1. an O vacancy near the interface of amorphous Al2O3 on amorphous InGa3Zn2O8, 4.0 Å into the amorphous InGa3Zn2O8 from interface 1, at a site bonded to 2 Ga + 1 In: HISS (remark: one site in one model; the glass itself may hold the carrier; a nearby site is lower; a lower state of another sort isn't counted; not converged with the cell's size; a lower structure may be missing; the same calculation in HSE06 missed its lab check) transition level above valence band of amorphous InGa3Zn2O8 (+2/0) 3.08 eV
2. near-interfacial V_O in an amorphous HfO2/InGa3Zn2O8 bilayer, both layers amorphous, in the amorphous HfO2, 2.0 Å away from interface 1: TASK (remark: one site in one model; one charge is only metastable; the same calculation in HSE06 missed its lab check) transition level above valence band of amorphous InGa3Zn2O8 (+1/0) 3.37 eV